First-principles data

1. ZrNiSi in F-43m: r2SCANh energy of formation -0.92 eV per atom
2. orthorhombic NaCuTe in Pnma: r2SCAN+rVV10 energy of formation -0.55 eV per atom
3. monoclinic Sc2TiO5 in Cm: r2SCAN volume 12.8 Å³ per atom
4. triclinic TaFeAl2 in P1: r2SCAN density 8.37 g/cm³, energy above competing phases 44 meV/atom, cohesive energy 5.25 eV/atom, states at Fermi level 0.42 per eV per atom
5. Ba4Tc3O12 in R-3m, (0001) surface: PBEsol work function 2.94 eV
6. TlAgMoS4 in I-4, (130) surface: r2SCAN+rVV10 (remark: perhaps lowered by a distortion) surface energy 0.27 J/m²
7. tetragonal HfO(C2O4) in I-4m2: r2SCAN+rVV10 energy of formation -1.84 eV per atom
8. tetragonal NiPd6TlH2 in P4/mmm: PBEsol net moment 0.00 μB per atom
9. cubic Nb6WBi in Pm-3, (111) slab: r2SCAN surface energy 2.25 J/m²
10. tetragonal TiO2 in I-42d: r2SCAN bulk modulus 110 GPa [expt.: TiO2 (rutile, P42/mnm): bulk modulus 222 GPa (298 K)]
11. Cs3HSe2O8 in C2/m: r2SCAN energy of formation -1.39 eV per atom
12. orthorhombic CuZnGaS3 in C222_1: r2SCAN mass that the first step takes up as O2 4.1 %
13. tetragonal ZnSiN2 in P4_12_12: r2SCAN density 4.75 g/cm³, energy above competing phases 46 meV/atom, cohesive energy 4.85 eV/atom
14. cubic GaAs: DD-RSH-CAM with spin-orbit coupling calculated excess of the least direct gap over the band gap by DD-RSH-CAM 0.00 eV
15. Cu3P in Cmcm: r2SCAN+rVV10 net moment 0.00 μB per atom
16. Ti3Ru2Ir3Si2O20 in Cmm2: r2SCAN+U density 7.22 g/cm³, states at Fermi level 0.162 per eV per atom
17. cubic V6FeSn in Pm-3: r2SCAN density 7.17 g/cm³, energy above competing phases 86 meV/atom, cohesive energy 4.52 eV/atom, states at Fermi level 0.94 per eV per atom
18. rhombohedral LaTiO3 in R-3c: r2SCAN+U net moment 0.00 μB per atom [expt.: LaTiO3 (phase not stated): saturation moment per atom 0.0014 μB (polycrystal, 4.2 K, weak ferromagnet, approximate value)]
19. trigonal Ta2N in P-3m1: r2SCAN net moment 0.00 μB per atom
20. trigonal MgBe2P2 in P-3m1: r2SCAN bulk modulus 94 GPa
21. SnSiS3 in C2/m: rev-vdW-DF2 density 3.37 g/cm³, energy above competing phases 78 meV/atom
22. cubic perovskite PbZrO3, (211) slab: r2SCAN (remark: perhaps lowered by a distortion) surface energy 0.91 J/m²
23. orthorhombic CuMgAuO2 in Cccm: r2SCAN net moment 0.00 μB per atom
24. triclinic TcAs4 in P-1: HSE06 calculated least direct gap 1.08 eV, calculated band gap with spin-orbit coupling 0.95 eV, energy above competing phases 10 meV/atom
25. TiTaFe4SnGe in P4/mmm: r2SCAN bulk modulus 149 GPa
26. Mg4V3O7 in I4/mmm: r2SCAN+U net moment 0.00 μB per atom
27. MgZnS2 in P21/c: r2SCAN+rVV10 density 3.00 g/cm³, cohesive energy 3.64 eV/atom
28. monoclinic GaNbO3 in Pc: r2SCAN calculated least direct gap 0.75 eV
29. monoclinic TiF4 in P2_1/c: r2SCAN+rVV10 volume 12.4 Å³ per atom
30. orthorhombic Pb5SnO8 in P2_12_12: r2SCAN+rVV10 energy of formation -1.39 eV per atom
31. orthorhombic Y2Fe2Al in Immm: r2SCAN bulk modulus 70 GPa
32. tetragonal CrFeGe in I4/mmm: r2SCAN volume 14.3 Å³ per atom